Computed values

Task: estimate the PBEsol on r2SCAN geometries result for Nbᵢ migration in orthorhombic CMo₂ (space group #60) (setting with a shortest and b longest) (remark: not checked against measurements).
Answer: diffusion barrier along [20-1] 1.42 eV, migration barrier in all three dimensions 1.54 eV, formation energy of the highest transition state for Nb migration, referenced to bulk Nb 6.54 eV, energy of the true interstitial relative to the lowest-energy configuration, in which it occupies a host site 0.60 eV and migration barrier for purely interstitial diffusion, without occupying a host lattice site 0.95 eV

Q: What does r2SCAN give for interstitial F diffusion along the Σ5 (310)[001] symmetric tilt boundary of CsCl-type NiAl (remark: not checked against measurements)?
A: The diffusion barrier along [001] is 0.77 eV.